Within LDA, a neutral Al-on-P antisite (next to 4 In) in In4AlP3As2 (space group Imm2) (30-atom cell) is found to have a theoretical electronic gap between occupied and empty levels of 0.000 eV.
Within HISS, Ge_Mg in cubic Mg2C (magnesium methanide) (space group Fm-3m) (sublattice concentration 1/32) is found to have a theoretical electronic gap between occupied and empty levels of 0.000 eV.
Within r2SCAN0, N_O (site 1 of 9) in triclinic O9 S2 U1 (space group P-1) (sublattice concentration 1/18) is found to have a theoretical electronic gap between occupied and empty levels of 3.978 eV, a net magnetic moment of the simulation cell (spin only) of 1 Bohr magnetons and a maximum local spin moment of 0.477 Bohr magnetons.
Within GGA-PBEsol, Si substituting for As in Ga6N2P3As (space group P3m1) (1 in 4) (remark: doubtful: the moment doesn't fit the electron count, so bands are partly filled on this k-mesh) is found to have a theoretical electronic gap between occupied and empty levels of 0.000 eV.
Within r2SCAN+rVV10, Mn_Lu in monoclinic fergusonite lutetium orthoniobate (sublattice concentration 1/4) is found to have a theoretical electronic gap between occupied and empty levels of 1.104 eV.
monoclinic Al2 As1 B4 N5 (space group Cm) was studied in r²SCAN, where its theoretical electronic gap between occupied and empty levels equals 0.093 eV.
Ir_Sb in orthorhombic O7 Sb1 Y3 (space group Cmcm) (sublattice concentration 1/4) was studied in DD-PBE0, where its theoretical electronic gap between occupied and empty levels equals 2.625 eV, its net magnetic moment of the simulation cell (spin only) equals 2 Bohr magnetons and its maximum local spin moment equals 1.114 Bohr magnetons.
V_H⁰ in cubic H6 K1 Rh1 Sr1 (space group F-43m) (36 atoms/cell) was studied in DSH, where its theoretical electronic gap between occupied and empty levels equals 2.961 eV, its net magnetic moment of the simulation cell (spin only) equals 1 Bohr magnetons and its maximum local spin moment equals 0.286 Bohr magnetons.
Within WC, trigonal Pb6 S5 Se1 (space group P-3m1) is found to have a theoretical electronic gap between occupied and empty levels of 0.168 eV.
V_Pb⁰ in orthorhombic Cd1 Pb2 Te3 (space group Immm) (30 atoms/cell) was studied in GGA-PBEsol, where its theoretical electronic gap between occupied and empty levels equals 0.000 eV.
Within r²SCAN, V_Hf⁰ (14-fold site) in rhombohedral Hf4 O1 (space group R-3) (30 atoms/cell) (remark: doubtful: the moment doesn't fit the electron count, so bands are partly filled on this k-mesh) is found to have a theoretical electronic gap between occupied and empty levels of 0.000 eV.
Within HSE, W substituting for Cr in VMo2CrO6 (space group R3) (1 in 4) (remark: doubtful: the moment doesn't fit the electron count, so bands are partly filled on this k-mesh) is found to have a theoretical electronic gap between occupied and empty levels of 0.000 eV, a net magnetic moment of the simulation cell (spin only) of 2.25 Bohr magnetons and a maximum local spin moment of 2.532 Bohr magnetons.
F_O (site 1 of 3) in trigonal Ba5 Co5 O14 (space group P-3m1) (sublattice concentration 1/14) was studied in WC, where its theoretical electronic gap between occupied and empty levels equals 0.000 eV.
V_Te⁰ (site 1 of 2) in trigonal S1 Sb3 Te2 (space group P-3m1) (48 atoms/cell) was studied in optB86b-vdW, where its theoretical electronic gap between occupied and empty levels equals 0.103 eV.
Within vdW-DF3-opt2, Be_Si (site 3 of 3) in open-framework elemental silicon (Si24) (sublattice concentration 1/36) is found to have a theoretical electronic gap between occupied and empty levels of 0.000 eV.
Within DSH, Cu_i⁰ in cubic As1 Br6 Cs2 Na1 (space group Fm-3m) (30 atoms/cell) is found to have a theoretical electronic gap between occupied and empty levels of 3.219 eV, a net magnetic moment of the simulation cell (spin only) of 1 Bohr magnetons and a maximum local spin moment of 0.759 Bohr magnetons.